Formula	Symmetry	Case	Theory	Remark	Result
PtI3	C2/c	-	r2SCAN	-	effective mass of electrons 0.40 m_e
lead oxide (Pb₃O₄)	Pbam, no. 55	point defect Bi_Pb (site 1 of 2), 1 of 12 replaced	r2SCAN	-	cell length a 6.959 angstrom; b lattice parameter 9.984 angstrom; cell parameter along the c axis 3.468 angstrom; average bond length at the dopant site (6 nearest neighbors) 2.262 angstrom; ΔV_atom/V_atom 0.990 %
ScPd₅Ag₂ intermetallic	-	film with its surfaces parallel to the (100) planes, approximately 8 Å in thickness, {110}-oriented in the parent tetragonal frame, gold in place of the outermost silver	r2SCAN	-	work function Φ 4.7 eV
ordered GaSe₀.₅S₀.₅	R3m, no. 160	2D slab, layer number N = 1	vdW-DF-C09	-	computed minimum vertical band gap 2.480 eV
magnesium copper phosphide (MgCuP)	F4̄3m, no. 216	(110) face, slab thickness = 6.1 Å	LDA	doubtful: the gap is so narrow that the bands may be crossed or inverted	computed minimum vertical band gap 0.037 eV
As5 Ga4 In2 P1	Cm, no. 8	neutral point defect Va_As (site 5 of 5), relative to the pure elements, supercell of 36 atoms	PBEsol	-	ΔE_f 2.6 eV
C6 N6 Ni1 Pt1	Fm3̄m, no. 225	neutral point defect C_N, 28-atom simulation cell	HSE06	-	computed E_gap (HOMO-LUMO) 1.817 eV; cell spin magnetic moment 3 μB; maximum local spin moment 1.696 μB
titanium aluminum carbide (Ti₃AlC)	R3̄m, no. 166	point defect Pd_Al, 1 of 7 replaced	PBEsol	-	substitution energy 0.0 eV
Mn₂Pd₃Cu intermetallic	P4/mmm, no. 123	-	r2SCAN	not the ground state	density of states N(E) averaged over approximately E_F ± 0.4 eV 0.316 states/eV per atom; spin polarisation near the Fermi level -26.17 %; maximum local spin moment 4.141 μB
Zr3Ta2Ge3	P63/mcm	neutral Ta vacancy, 32-atom cell	PBEsol	-	density of states N(E) averaged over approximately E_F ± 0.4 eV 0.558 states/eV per atom
SnGe4Si	P1	-	PBEsol	-	density of states N(E) averaged over approximately E_F ± 0.4 eV 0.062 states/eV per atom
Ac1 At3	-	film with its surfaces parallel to the (0001) planes, ~12 Å thick, outermost At replaced by Cl	sX-LDA	-	IP 5.5 eV
Ti₂VMo₅ intermetallic	I4/mmm, no. 139	neutral point defect Ti_Mo (next to 8 Mo), relative to the pure elements, supercell of 32 atoms	PBEsol	-	ΔE_f 0.3 eV
niobium vanadium gallium fluoride (Nb₂VGa₃F₁₈)	P1̄, no. 2	-	B3LYP	-	computed band gap 1.8 eV
As1 Ba2 Ga1 P1	Pmmn, no. 59	-	SevenNet-0 (machine-learned potential)	-	formation enthalpy -0.9 eV atom⁻¹
strontium iridium oxide (SrIrO₄)	C2/c, no. 15	-	r2SCAN	-	V/N 15 A^3/atom